First-principles data

Calculations on Au₅Ni [C2/m] with PBEsol yield an elastic Debye temperature of 171.7 K.

With PET-MAD-S 1.6+D3(BJ) (machine-learned potential), we obtain for InLuI₆ [C2] a lowest optical phonon at the zone centre (negative if imaginary) of 41.95 cm⁻¹.

Calculations on Ti4CoNi [Cmmm] with EAM (force field) yield an energy of mixing from Ti2Co and Ti2Ni in the I4/mmm structure of 0.124 meV/atom.

With LDA, we obtain for an atomically thin sheet of alpha-triniobium octabromide (1-layer-thick film) (remark: doubtful: it includes the strain energy of another functional's geometry) a formation energy of -1.26 eV per atom.

With r2SCAN, we obtain for a (110)-oriented Al₄Ru₅Mn surface [P4/mmm] (thickness t = 6.3 Å) a theoretical band gap of 0.00 eV.

With PBEsol+DMFT, we obtain for gold substituting for germanium in orthorhombic copper germanate (sublattice concentration 1/6) (remark: not the ground state) a largest lasting moment of a d shell in the paramagnet of 0.870 μB and a largest instantaneous moment of a d shell of 0.947 μB.

With r2SCAN, we obtain for bismuth substituting for tellurium (site 1 of 3) in a sheet of V₂Te₃ (x_Bi = 8.33%) a density of states within about 0.4 eV of the Fermi level of 0.499 states/eV per atom.

With r2SCAN, we obtain for Ga₃ZnLa [P2₁/m] a volume of 19.8 Å³ per atom.

Calculations on rhenium substituting for aluminum in Heusler AlCo₂Ti (sublattice concentration 1/8) with PBEsol yield a substitution energy of 2.51 eV.

With HSE06, we obtain for AlInPSb [P222₁] a theoretical widest gap near the Fermi level of 0.948 eV and a theoretical gap between filled and empty levels of 0.948 eV.

Calculations on Nb₁₀Ta [C2/m] with r2SCAN yield a shortest distance between two atoms of 2.841 Å.

With HSE06, we obtain for a (010)-oriented Zn₃HgSSe₃ surface [Cm] (thickness t = 10.0 Å) a theoretical band gap of 2.27 eV.